Computed values

formula, symmetry, system, functional, remark, result
Mo2RhRu3W2, Pm, -2.4% axial strain in the [100] direction, r2SCAN, -, density of electronic states g(E) within roughly 0.2 eV on either side of the Fermi level 0.758 states/eV per atom; strain energy E_s 8.838 meV atom⁻¹; uniaxial stress σ (positive in tension) -7.638 GPa
GeMoSi3W, Amm2, -, SCAN, doubtful, density of electronic states g(E) within roughly 0.2 eV on either side of the Fermi level 0.075 states/eV per atom
AlGaNSb, P3m1, -, PBE, -, density of electronic states g(E) within roughly 0.2 eV on either side of the Fermi level 0.372 states/eV per atom
hafnium diselenide, P-3m1, keeping the HfS2 lattice, PBE+D3(BJ), -, density of electronic states g(E) within roughly 0.2 eV on either side of the Fermi level 0.117 states/eV per atom